Simulation summary

crystal  system  functional  remark  log10 of the equilibrium fractional coverage by the intact molecule, ignoring reactions (250 °C)
a-SiO2 with a surface OH coverage of 4.1 per nm²  HfCl4 adsorbed on a full inhibitor layer of CF3COOH (bound by CF3COOH + OH* → C2O2F3* + H2O; 3.4 per nm²), 1.45 nm² slab cell, gas phase at 10 Pa  transition-state theory on r²SCAN+rVV10  not checked against measurements; one patch of a glass that a learned potential made; the slab has a lower form; with estimated vibrations  -6.7